Computed values

## SnF3 (space group Fm-3m)
GGA-PBEsol results
calculated Eg (direct): 3.279 eV

## A15 Ti3Ir (space group Pm-3n), Zn substituting for Ir, 1 in 8
r²SCAN results
unit cell dimension a: 5.003 Å
mean distance between the dopant and its 12 nearest neighbours: 2.838 Å
ΔV/V (per-atom volumes): 0.432 %

## Cd3Ni (space group Pm-3m, #221), (111) surface, 4.7 Å film
BLYP results
remark: doubtful: it includes the strain energy of another functional's geometry
surface energy σ: 0.32 J/m2

## Ba2As5P (space group Cm)
GGA-PBEsol results
G_VRH: 21.99 GPa
VRH-averaged elastic modulus E: 56.05 GPa
highest Γ-point phonon frequency of the simulation cell: 335.8 cm⁻¹
alloy formation enthalpy from the C2/m parent compounds BaP3 and BaAs3: 6.525 meV atom⁻¹
Poisson's ratio (Voigt–Reuss–Hill average): 0.275
longitudinal wave velocity of the polycrystalline aggregate: 3.645 km s⁻¹

## Ga2InPAs2 (space group P3m1, #156)
HSE12s results
calculated largest energy gap near the Fermi level: 0.717 eV
calculated gap between the highest occupied and lowest unoccupied levels: 0.717 eV

## H2VSeO5 (space group P-1), S substituting for O (next to 1 Se and 2 V), 1 in 20
rVV10 results
mean distance between the dopant and its 3 nearest neighbours: 2.350 Å
ΔV/V (per-atom volumes): 6.818 %

## AgScCaSrTe4 (space group P2/m, #10)
PET-OMAD-S (machine-learned potential) results
formation energy: -1.16 eV atom⁻¹

## RbKPb2As2 (space group P3m1), neutral Li interstitial, 24-atom cell
GGA-PBEsol results
calculated largest energy gap near the Fermi level: 0.377 eV
calculated gap between the highest occupied and lowest unoccupied levels: 0.000 eV

## InSrN (space group P4/nmm, #129)
PET-MAD-S 1.6 (machine-learned potential) results
bulk modulus K: 63 GPa

## CrWNb2C2 (space group P4mm, #99), neutral antisite Nb on the W sublattice, 24-atom cell, from the pure elements
GGA-PBEsol results
defect formation energy: -0.23 eV

## Cr3W, thin (110)-oriented layer, about 8 Å thick
HSE12 results
calculated energy gap: 0.00 eV

## SnIn5Ag3 (space group Cm, #8), neutral antisite Ag on the In sublattice (site 3 of 5), 27-atom cell
LDA results
density of states within about 0.4 eV of the Fermi energy: 0.398 states/eV per atom

## SnIn (space group P-6m2, #187), (11-20) surface, 4.9 Å film
HSE12 results
remark: doubtful
density of states within about 0.2 eV of the Fermi energy: 0.513 states/eV per atom

## VTiO4 (space group P21/m, #11), (010) surface, 11.0 Å film
HISS results
largest local magnetic moment (spin contribution): 1.529 μ_B

## CaLi2I4 (space group C2/m, #12)
HSE results
calculated energy gap: 5.08 eV

## Al3NiPt2 (space group P-4m2, #115), Pd substituting for Pt, 1 in 8
BEEF-vdW results
remark: doubtful: it includes the strain energy of another functional's geometry
energy of substitution: 0.79 eV